Calculated properties

| Compound | Space group | Case | Functional | Remark | Result |
|---|---|---|---|---|---|
| manganese iron hafnium nitride (MnFeHfN3) | Imm2, no. 44 | - | r2SCAN | - | ρ_calc 9.02 g/cm³; ΔE vs. competing phases 108 meV per atom; cohesive energy 5.62 eV atom⁻¹; density of states at the Fermi energy 0.41 per eV per atom |
| HgMnF4 | I41md | - | HSE06 | - | average altermagnetic spin splitting (HSE06) 0.053 eV |
| ZrC2N4 | P4/nbm, no. 125 | - | r²SCAN+rVV10 | - | ρ_calc 3.56 g/cm³; ΔE vs. competing phases 182 meV per atom; cohesive energy 6.29 eV atom⁻¹ |
| ordered Ge0.5Si0.5O2(0 0 1) surface | P2/c, no. 13 | - | r2SCAN | - | surface formation energy 1.62 J/m2 |
| CrScFeYN4 | P2_1/m, no. 11 | - | r2SCAN | - | max. atomic moment 2.96 Bohr magnetons; volume magnetization μ0M 0.00 T; min(E_non-FM) − EFM -238 meV per magnetic atom |
| NaCa3Mn4Te8 | R-3m | double counting: fixed, bands: r2scan, kelvin: 600 | r²SCAN+DMFT at 600 K with a fixed double counting | - | proportion of states on the magnetic ions at the poorer edge of the DMFT band gap, defined as 0 if the gap is absent or set by a broad band 0.00 %; DMFT average long-lived local moment per Mn atom 4.47 Bohr magnetons |
| cobalt hafnium tin oxide (Co2HfSnO6) | Pba2, no. 32 | - | r²SCAN+U+rVV10 | - | V/N 11.6 Å3/atom |
| CdAg2At4 | I-42m, no. 121 | - | r²SCAN+rVV10 | with spin-orbit coupling | ΔE vs. competing phases 50 meV per atom |
| nickel gallium arsenide (Ni3GaAs3) | P3m1, no. 156 | - | r²SCAN+rVV10 | - | formation energy per atom -0.22 eV atom⁻¹ |
| tin iridium sulfide (SnIrS4) | P2/m, no. 10 | - | r²SCAN+rVV10 | - | formation energy per atom -0.43 eV atom⁻¹ |
| CaVO3 | P21/c | - | r²SCAN+U | - | max. atomic moment 0.84 Bohr magnetons; volume magnetization μ0M 0.22 T; min(E_non-FM) − EFM 7.2 meV per magnetic atom |
| NiTeSe5 | Immm | - | r²SCAN+rVV10 | - | V/N 22.1 Å3/atom |
| potassium copper telluride (K13Cu15Te14) | P1, no. 1 | - | HSE06+D3 | - | formation energy per atom -0.65 eV atom⁻¹ |
| intermetallic TaRhCu(0 1 3) surface | Imm2, no. 44 | - | r2SCAN | - | surface formation energy 2.47 J/m2 |
| manganese ruthenium iridium silicide (Mn3RuIr2Si3) | Amm2, no. 38 | - | r2SCAN | - | max. atomic moment 3.78 Bohr magnetons; volume magnetization μ0M 1.16 T; modulus of the electron spin polarization P(EF) 6 %; min(E_non-FM) − EFM 48 meV per magnetic atom |
| AlBe2Ge2N5 | P2_1, no. 4 | - | r2SCAN | - | calculated direct gap Eg^dir 4.00 eV |
| gallium niobium nitride (GaNb3N6) | Pnma, no. 62 | - | r2SCAN | - | magnetic moment per atom 0.00 μ_B/atom |
| gadolinium titanium oxide (Gd3TiO6) | P1, no. 1 | - | r²SCAN+U | - | formation energy per atom -3.63 eV atom⁻¹ |
| Hg2Cu2SiSe5 | P2_1, no. 4 | - | r²SCAN+rVV10 | - | magnetic moment per atom 0.00 μ_B/atom |
| Fe2LaCAs | Cmcm, no. 63 | double counting: fixed, bands: pbesol, kelvin: 600 | PBEsol+DMFT at 600 K with a fixed double counting | - | proportion of states on the magnetic ions at the poorer edge of the DMFT band gap, defined as 0 if the gap is absent or set by a broad band 0.00 % |
| aluminum niobium oxide (Al2NbO5) | Pnnm, no. 58 | - | r2SCAN | - | V/N 12.2 Å3/atom |
| intermetallic Hf4Mn3Zn6 | R-3m, no. 166 | - | r2SCAN | - | calculated band gap 0.00 eV |
| magnesium vanadium oxide (Mg3V2O5) | R-3m, no. 166 | - | r²SCAN+U | - | magnetic moment per atom 0.00 μ_B/atom |
| yttrium chromium nickel silicide (Y2CrNiSi4) | Pmmn, no. 59 | double counting: fixed, bands: r2scan, kelvin: 600 | r²SCAN+DMFT at 600 K with a fixed double counting | - | proportion of states on the magnetic ions at the poorer edge of the DMFT band gap, defined as 0 if the gap is absent or set by a broad band 0.00 % |
| CrVO4 (chromium(III) vanadate) | Cc, no. 9 | - | HSE06 | - | formation energy per atom -2.31 eV atom⁻¹ |
| ordered FrNdMg0.5Cd0.5Po3(0001) surface | P3m1, no. 156 | same orientation, cut at a different position | r²SCAN+rVV10 | may be polar | surface formation energy 0.79 J/m2 |
| cesium yttrium bismuth selenide (Cs3YBi2Se6) | C2/m, no. 12 | - | r²SCAN+rVV10 | - | V/N 33.0 Å3/atom |
| GaCdAsPo | P3m1, no. 156 | - | r2SCAN | - | ρ_calc 6.51 g/cm³; cohesive energy 2.47 eV atom⁻¹; density of states at the Fermi energy 0.104 per eV per atom |
| iron gold arsenide (Fe2Au5As3) | Fmmm, no. 69 | - | r²SCAN+rVV10 | - | magnetic moment per atom 0.00 μ_B/atom |
| copper cobalt oxide (Cu5Co13O24) | I-4m2, no. 119 | - | r²SCAN+U | - | V/N 9.3 Å3/atom |
| Bi (elemental bismuth) | P-3m1, no. 164 | - | r2SCAN | - | logarithmic average phonon frequency ω_log in r2SCAN 4.7 meV; electron–phonon coupling constant times mean square phonon energy in r2SCAN 8 meV² |
| titanium technetium oxide (TiTcO4) | P-42_1m, no. 113 | - | r2SCAN | - | energy by which the lowest altermagnetic ordering is favored over its best non-AM competitor -1.4 meV per magnetic atom |